Calculated properties

ScNiRhSi2 (I-4m2) was studied in DFT-r2SCAN (remark: without LO-TO splitting), where its ω_max(Γ) equals 503 cm⁻¹.
Within PET-OMat-S (machine-learned potential), tetragonal TiZnBi intermetallic (I4/mmm) (sheared by +5.4% between the [110] and [001] axes) (remark: without LO-TO splitting) is found to have an ω_max(Γ) of 237 cm⁻¹.
Within WC, trigonal AlIn5As3P3 (P3m1) (remark: doubtful: it includes the strain energy of another functional's geometry) is found to have a heat of formation of -0.23 eV atom⁻¹.
Within HISS, tetragonal Mg2AgAlSe4 (magnesium silver aluminum selenide) (I-42m) is found to have a conduction-band effective mass of 0.20 m_0.
hexagonal TaV2C (tantalum vanadium carbide) (P63/mmc) was studied in MACE-MPA-0 (machine-learned potential) (remark: without LO-TO splitting), where its ω_max(Γ) equals 577 cm⁻¹.
Within r2SCAN+rVV10+SOC, tetragonal CsSr2F5 (cesium strontium fluoride) (I4/mmm) (remark: doubtful) is found to have a hole effective mass (harmonic mean over directions) of 3.356 m_0.
TaMo (Cmme) was studied in HSEsol, where its atomic volume equals 16.3 A^3/atom.
Zr3Hf2NbN6 (P3m1) was studied in r2SCAN+SOC (remark: doubtful: it includes the strain energy of another functional's geometry), where its heat of formation equals -1.79 eV atom⁻¹.